Computed values

DFT-HSE06 run on beta-Si3N4, Li_Si center, charge state -3 (remark: its small supercell probably lowers the symmetry) finished: separation between the lithium atom and each of its 4 nearest nitrogen atoms = 1.89 angstrom, Li–N bond-stretching stiffness for each of the 4 N atoms closest to Li = 4.1 eV/Å²